compound & symmetry & case & functional & remark & result \\
\hline
β-silicon nitride & No. 176 & C on the Si site (C_Si), charge -2, C relaxed off the site, no free-carrier scattering, 1e20 defects/cm³, averaged over directions & PBEsol (partly with r2SCAN force constants) + T-matrix and Boltzmann transport & the same calculation in r2SCAN missed its lab check on dopants that give free carriers; the defect's scattering is probably a little low; this method makes the pure crystal's conductivity far too high & phonon thermal conductivity at 200 K 135 W m-1 K-1; phonon thermal conductivity at 400 K 69.8 W m-1 K-1; phonon thermal conductivity at 600 K 48.0 W m-1 K-1 \\
cubic scandium(III) oxide & - & Sn on the Sc site (Sn_Sc), on the 8a site with 6 O neighbours at a mean 2.12 Å & r2SCAN with HSE06 band edges & this method missed its lab check & highest stable charge q 1 e; lowest thermodynamically stable charge state -1 e \\
zircon-type hafnium orthosilicate & - & Ru on the Hf site (Ru_Hf) & DFT (r2SCAN) & - & d_NN(Ru–O) at q = -4 2.10 Å; Δr(Ru) from the lattice site, q = -4 0.73 Å \\
4H-silicon carbide & - & N on the C site complexed with H in an interstitial position (N_C–H_i), on the quasi-cubic site of C, net spin 0 μB at charge +2 and 1 μB at charge +1 & DFT (r2SCAN) & a lower electronic state was found; it has rearranged away from the named sites; one charge is never the lowest (negative U); the pair isn't bound at some charges; from an extrapolated curve; such values missed their lab check & ΔE_rel at q = +1, initial geometry q = +2 1.74 eV \\
wurtzite GaN with Ca on 8.33% of the cation sites and Hf on 8.33% of the cation sites & - & (0001) film at +2% biaxial strain, one quasi-random Ga40Ca4Hf4N48 cell, single domain & DFT-LDA & not checked against measurements & e33 piezoelectric coefficient 1.58 C m⁻²; e31 piezoelectric coefficient -0.34 C m⁻²; e15 piezoelectric coefficient -0.22 C m⁻²; e31,eff of a substrate-clamped thin film -0.96 C m⁻² \\
the reaction NCHCHN* → CHCHN* + N* on Al/Ni-terminated NiAl(110) & - & - & RPBE//rev-vdW-DF2 & not checked against measurements & reaction energy for separately adsorbed reactants and products 0.69 eV \\
L12 Pt3In & - & r2SCAN structure & r2SCAN with spin–orbit coupling & - & product of bulk resistivity and electron mean free path, ρ₀λ, for constant mean free path 12.1 ×10⁻¹⁶ Ω m² \\
T-phase (P42/nmc) Hf0.5Zr0.5O2 (100) film with 7 layers of metal ions and vacuum on both sides & - & indexed on a 3.6 × 3.6 × 5.2 Å cell, Hf and Zr in alternate planes, bare & one-shot HSE06 on r2SCAN+rVV10 orbitals and geometries & not checked against measurements; the film left that phase as it relaxed, and what it became depends on the search & surface excess energy per unit area relative to the parent crystal, averaged over both sides 1.412 J/m^2; energy with respect to the bulk monoclinic (P21/c) phase 592.6 meV per cation \\
a-In-Ga-Zn-O (In:Ga:Zn = 1:4:1) containing an O_i defect & - & at a site where it rests at charge 0 as a peroxide ion, with O bonded to Zn at 1.96 Å, Ga at 2.08 Å, and O bonded to Ga at 1.88 Å, Zn at 2.08 Å, Fermi level at the conduction band minimum, against ½O2 & DFT (r2SCAN) & a learned potential made the glass; not checked against measurements, and a related check on crystals missed; one site in one model & defect formation energy E^f[X^q] for q = 0 0.59 eV; defect formation energy E^f[X^q] for q = -2 -0.68 eV \\
α-cristobalite SiO2(101) with 4.9 single silanols per nm² & - & etch step (*O)3Si(OCH3) + HCl(g) → (*O)2SiCl(OCH3) + *OH (HCl breaking the Si-O back bond), 1.63 nm² cell & r2SCAN+rVV10 & this method missed its lab check on barriers & energy barrier from the adsorbed reactants to the transition state 1.65 eV; saddle-point energy relative to the separated-reactant asymptote 1.15 eV; backward barrier 0.32 eV \\
gas-phase ligand exchange Al(N(CH3)2)3 + BH3 → AlH(N(CH3)2)2 + BH2N(CH3)2 & - & - & ωB97M-V//ωB97X-D3(BJ) & not checked against measurements & 298 K reaction enthalpy -91.8 kJ/mol; reaction Gibbs energy Δ_rG at 100 °C and 1 bar -101.9 kJ/mol; reaction Gibbs energy Δ_rG at 200 °C and 1 bar -105.1 kJ/mol; reaction Gibbs energy Δ_rG at 300 °C and 1 bar -108.2 kJ/mol; reaction Gibbs energy Δ_rG at 400 °C and 1 bar -111.4 kJ/mol \\
Si(100)-2×1 with both atoms of every dimer capped by a single H & - & reaction Si-H* + Si2Cl6 → Si-Si(SiCl3)Cl2* + HCl (ligand exchange on a hydrogen-ended surface; SiCl3 = trichlorosilyl), 1.18 nm² cell & HSE06-D3(BJ)//r2SCAN+rVV10 & not checked against measurements & E_ads before reaction (negative = bound) -0.69 eV; net reaction energy including product desorption, from separated reactants to separated products 0.03 eV; energy change from the separated reactants to the separated products, at the energetically preferred site found -0.07 eV; reaction energy from separated reactants to adsorbed products, before desorption 0.01 eV; desorption energy of the gaseous product 0.01 eV \\